| formula | space group | system | theory | remark | result |
|---|---|---|---|---|---|
| an adlayer of NH3 on Co/Si-terminated CoSi2(110) | - | 1.21 nm² cell | rev-vdW-DF2 | not checked against measurements; at best metastable in rev-vdW-DF2; the program warned about an electronic state | average adsorption energy per adsorbate at a coverage of 6.6 nm⁻² (negative if bound) -0.42 eV |
| reaction CoCp(CO)* → Co(CO)* + (Cp)* on Co(0001) | - | - | optB88-vdW//rev-vdW-DF2 | the same calculation in rev-vdW-DF2 missed its lab check; the saddle has no imaginary mode on a rigid slab; the barrier may be far too high, as the path may not begin at the reactant's lowest pose | activation barrier relative to the adsorbed reactant 0.81 eV |
| MoO₂(C₂H₅)Br(a) → MoO₂Br(a) + C₂H₅(a) on the molybdenum (110) surface | - | - | optB88-vdW//rev-vdW-DF2 | the same calculation in rev-vdW-DF2 missed its lab check | activation barrier relative to the adsorbed reactant 0.57 eV |
| a free-standing (111) film of 5 cation layers cut from monoclinic (P21/c) ZrO2 | - | with 1 × (O added as a peroxide) on each face per 49 Å² cell | r2SCAN+rVV10 | not checked against measurements | ⟨M–O⟩ bond length of 2-coordinated surface O atoms 2.00 angstrom; mean Bader charge q_B of μ_2-O at the surface -1.23 e; ⟨M–O⟩ bond length of 3-coordinated surface O atoms 2.14 angstrom; mean Bader charge q_B of μ_3-O at the surface -1.32 e; ⟨M–O⟩ bond length of 4-coordinated surface O atoms 2.21 angstrom; mean Bader charge q_B of μ_4-O at the surface -1.35 e |
| isolated tin atom on a free-standing hexagonal BN monolayer with a single nitrogen vacancy | - | adatom arriving from the upper side, at its relaxed position, 71-atom periodic layer | r2SCAN+rVV10 | - | HOMO energy relative to the vacuum level on the atom's side -4.82 eV; absolute LUMO level on the vacuum scale, atom side -3.72 eV |
| added Ru atom in a-GeSe₂ | - | total cell charge +1, mean over cells of the lowest-energy site | r²SCAN | a learned potential made the glass; the guest binds to a flaw of the glass in some cells; an electronic state is unsure | net Bader charge of Ru 0.31 e; spin moment of the whole cell (N↑ − N↓) 1 μB |
| a-InGaZnO (In:Ga:Zn = 3:1:1) | - | In atom (neighbours O at 2.02, 2.07, 2.10 and 2.10 Å; nearest metal Ga at 3.13 Å; 2.7 Å from the defect) at an O vacancy (charge +2; the missing O was bonded to 3 In; nearest metals In at 2.6 Å, In at 2.6 Å, In at 2.7 Å, In at 3.1 Å and In at 3.5 Å) | HSE06 on r2SCAN geometries | such values missed their lab check, which had only other elements; a learned potential made the glass | indium-115 quadrupolar coupling C_Q 677 MHz; quadrupolar asymmetry 0.33 |
| fifth transition state in the aqueous cleavage of the Si-N bond of Si(NH2)(OH)2-NH2 (a cluster model of silicon nitride) by OH⁻ | - | 3 further explicit waters, etchant at 1 mol/L, associative path; at this point: H transfer | ωB97M-V/SMD//B3LYP-D4 | - | Wiberg index of the scissile Si–N bond to the leaving group 0.37; charge of the central Si in Knizia's intrinsic atomic orbital scheme 1.79 e; charge of the departing N atom in the intrinsic atomic orbital basis -0.77 e |
| P42/nmc-phase Hf₀.₅Zr₀.₅O₂ whose cation sites are 6.25% Lu and whose O sites are 1.56% vacant, the vacancies compensating the dopant | - | ε_xx = ε_yy = 0% referred to the polar phase's (111) plane, this phase's own lowest-energy orientation, one SQS realization, Hf₁₅Zr₁₅Lu₂O₆₃ | r2SCAN+rVV10 | - | average Born effective charge of Lu 3.93 e; average Born effective charge of Hf 5.27 e; average Born effective charge of Zr 5.38 e; average Born effective charge of O -2.66 e |
| the gas-phase reaction [AlMe2(SH)]2 → 2 AlMe2(SH) | - | - | a collision-limit estimate on ωB97M-V//PBE0-D3(BJ) | not checked against measurements | log10 of the upper-bound first-order rate constant (s⁻¹) in the high-pressure limit at 200 °C 3.3; log10 of the upper-bound first-order rate constant (s⁻¹) in the high-pressure limit at 300 °C 6.2; log10 of the upper-bound first-order rate constant (s⁻¹) in the high-pressure limit at 400 °C 8.2 |
| hexagonal Li₂CuP (lithium copper phosphide) | P6₃/mmc | geometry optimized at the r²SCAN level | r²SCAN | - | ballistic-limit conductance per cross-sectional area, current crossing the (0001) plane 0.0743 ×10¹⁵ S/m²; ballistic-limit conductance per cross-sectional area, current crossing the (101̄0) plane 0.185 ×10¹⁵ S/m²; ballistic-limit conductance per cross-sectional area, current crossing the (112̄0) plane 0.186 ×10¹⁵ S/m²; ballistic-limit conductance per cross-sectional area, current crossing the (101̄1) plane 0.174 ×10¹⁵ S/m² |
| orthorhombic La₃Ni₃Zn intermetallic | Cmcm | r2SCAN-relaxed structure, a < b < c | r2SCAN + spin-orbit coupling | - | average Fermi velocity 3.00 ×10⁵ m/s |
| Ir | Fm-3m | B trapped at a vacancy, vacancies in equilibrium, under 1 bar each of B2H6 and H2, if no compound forms | r²SCAN | not checked against measurements | log10 of the boron solubility (atoms per host atom) at 100 °C -12.7; log10 of the boron solubility (atoms per host atom) at 400 °C -4.3 |
| partially Br-substituted Si(111):H (one H per top Si atom, 2.6 H nm⁻² exchanged for Br) | - | reaction H(surface) + 1/2 Br2(g) → Br(surface) + 1/2 H2(g), in-plane supercell area: 1.15 nm2 | RPBE//r2SCAN+rVV10 | r2SCAN+rVV10 missed its lab check on metals | mean ΔE_rxn from zero up to this coverage -1.16 eV |
| elementary step SiCl₃F* + * → SiCl₂F* + Cl* on Mo₃Si(110) with Si termination | - | - | r2SCAN+rVV10//rev-vdW-DF2 | the same calculation in rev-vdW-DF2 missed its lab check; DFT didn't follow the whole path | activation barrier relative to the adsorbed reactant 0.27 eV; apparent activation barrier, referenced to the gas-phase reactant -0.18 eV |
| cubic Al | Fm3̄m | free-standing wire, 1.98 nm across and running along [110],, 55 atoms per unit cell, T = 300 K, transport along the wire axis | PBEsol on rescaled r2SCAN geometries | not checked against measurements | ballistic conductance G_b 39.6 G₀; Sharvin conductance per unit area 0.977 ×10¹⁵ S/m²; conductance per unit cross section relative to bulk in the ballistic limit 0.671; σ/σ_bulk in the constant relaxation time approximation with τ = τ_bulk 0.423 |
| InMe3 adsorbed on fluorinated α-Al2O3(0001), with 15.3 bridging F per nm² | - | coverage 0.73 × 10¹⁴ cm⁻², molecular state | RPA+rSE@PBEsol//r2SCAN+rVV10 | not checked against measurements | E_slab+ads − E_slab − E_ads,free -0.37 eV |
| amorphous SiO₂ film surface with an areal OH density of 4.1/nm² | - | reaction Hthd → thd* + H* (by O-H scission, opening one of the surface's Si-O bonds; Hthd = 2,2,6,6-tetramethyl-3,5-heptanedione (enol)), surface cell area 1.45 nm², p = 10 Pa | transition-state theory on HSE06-D3(BJ)//r2SCAN+rVV10 | r2SCAN+rVV10 missed its lab check on sticking probabilities; one patch of a glass that a learned potential made; the product can fall back, so it assumes a further step that takes 1 s; the slab has a lower form; with estimated vibrations | log10(r_net / s⁻¹) per site at 150 °C, competing reactions neglected -8.9; log10(r_net / s⁻¹) per site at 250 °C, competing reactions neglected -9.8; log10(r_net / s⁻¹) per site at 350 °C, competing reactions neglected -10.7; log10(r_net / s⁻¹) per site at 450 °C, competing reactions neglected -11.4 |
| cubic Ag | Fm3̄m | Ga solute–vacancy exchange jump into a neighboring Ag site, hop length 2.9 Å, hop vector (0, 0.5, 0.5) in units of the lattice vectors a, b, c | RPBE + a wind-force scattering model | the same calculation in r2SCAN missed its lab check | electromigration wind-force coefficient K, Z*_wind × ρ, with j parallel to the jump vector (negative = force in the direction of electron flow) -373 μΩ cm |
| GaP (gallium phosphide) | - | As atom occupying a Ga lattice site (AsGa), charge state q = 0 | r²SCAN | - | onsite force constant Φ_ii of the arsenic atom along any direction 8.7 eV/Å² |
| Al₂O₃ layer on the 4H-SiC(0001) surface | - | Si atom (bonded to 4 C at 1.88 to 1.89 Å; 5.8 Å into the 4H-SiC from the interface at the Si face (0001) of 4H-SiC) in a stack | r2SCAN ΔSCF on HSE06 geometries | atoms' shifts narrowly missed their lab check; one small model of the interface; the frozen core made Si's shifts 12% too large in test molecules | Si 2p core-electron binding energy shift (ΔCEBE), with the 4H-SiC interior average set to zero 0.00 eV |
| Nb | - | B in an interstitial position (Bᵢ), in the lowest-energy configuration along its migration path | PBEsol | this method missed its lab check | relaxation volume 10.8 Å3 |
| third transition state in the aqueous cleavage of the Si-N bond of Si(OPO(OH)2)(OH)2-NHSiH3 (a cluster model of nitride in phosphoric acid) by water (helped by H3PO4) | - | 3 further explicit waters, etchant at 1 mol/L, associative path; at this point: Si-N breaks | B3LYP-D4/C-PCM | - | distance between the central Si and the leaving N 2.557 angstrom; magnitude of the imaginary wavenumber 149 cm^-1 |
| gaseous BBr3(CO)⁻ | - | doublet, anion of: tribromo(carbonyl)boron | ωB97X-D3(BJ) | - | zero-point energy 0.358 eV; lowest harmonic wavenumber ν̃_min 47 cm^-1; largest harmonic wavenumber 1930 cm^-1 |
| HF + GeH(OH)₂(GeH₃) reaction yielding GeH₄ + GeHF(OH)₂ in water | - | solutes in molecular (undissociated) form, 1 M in pure water, implicit solvation only | r2SCAN-D4/SMD//B3LYP-D4 | checked against only a few measurements; the continuum hydrates HF too weakly | free-energy change ΔG from reactants to products at 25 °C -51.2 kJ mol⁻¹ |
| Si adatom on TaSi₂(112̄0) (C40 structure, Si/Ta termination) | - | most stable bulk-truncated termination | RPBE | not checked against measurements; this ideal face wouldn't be stable in equilibrium | effective formation energy for the stoichiometric composition of the bulk at 300 °C, relative to that bulk -0.35 eV |
| amorphous InGaZnO4 with 6.9 OH per nm² | - | reaction O-[C3H9Si]* + Hf(NMe2)4 → O-Hf(NMe2)3* + [C3H9Si]NMe2 (Hf(NMe2)4 = tetrakis(dimethylamido)hafnium) at a full inhibitor layer of (dimethylamino)trimethylsilane (bound by SiMe3(NMe2) + H* → SiC3H9* + C2H7N; 3.4 per nm²), 1.16 nm² cell, gas at 10 Pa | transition-state theory on HSE06-D3(BJ)//r2SCAN+rVV10 | not checked against measurements; from a constrained structure, not a true saddle; one patch of a glass that a learned potential made; the slab has a lower form; with estimated vibrations | log10[k(250 °C)/s⁻¹] for the adsorbed precursor state reacting -18.8 |
| a shorted capacitor of polar (Pca21) Hf0.5Zr0.5O2 (001) between Mo(110) electrodes | - | 8 cation planes thick, ordered alloy, bcc Mo strained to fit the film, abrupt single-domain model, polarization counted from cubic fluorite, with 1/2 H added for each outermost cation at its top interface, at the bottom electrode | TASK on r2SCAN+rVV10 geometries | the same calculation in r2SCAN+rVV10 missed its lab check; includes any change in the interface's bonding | switching-induced shift of the electron injection barrier (P away from minus toward the electrode) 0.30 eV |
| cubic Sc₂O₃ | - | Al in an interstitial position (Alᵢ) | r2SCAN with HSE06 band edges | a lower state may be missing | most positive stable charge 3 e; lowest charge state that is stable 0.00 e |
| otherwise clean silicon (001)-(2×1) surface | - | reaction SiH2* → SiH* + H* (decomposition of an adsorbed fragment; the group's H moves to a surface Si atom that is bonded to its site) bridging neighbouring atoms of two dimers in one row (Ge and Ge), 2.36 nm² simulation cell | r2SCAN+rVV10 | a state with two lone dangling bonds may have a lower, spin-polarized form | interatomic distance of the newly created H-Si bond in the reaction product 1.49 angstrom |
| single gas-phase pair of neutral Kr and Sn atoms | - | head-on impact, CM-frame energies, lowest electronic state obtained | scalar-relativistic CCSD(T) | not checked against measurements | apsis of the collision at 1000 eV 0.682 angstrom; apsis of the collision at 3000 eV 0.4787 angstrom |
| single gas-phase pair of neutral Cl and K atoms | - | for the lowest state found, signed by the polarity of the potassium end | scalar-relativistic r2SCAN | - | electric dipole moment μ(r = 0.45 Å) 3.30 D; electric dipole moment μ(r = 0.5 Å) 3.18 D; electric dipole moment μ(r = 0.6 Å) 2.21 D; electric dipole moment μ(r = 0.7 Å) 0.95 D; electric dipole moment μ(r = 0.8 Å) 0.98 D; electric dipole moment μ(r = 0.9 Å) 0.91 D |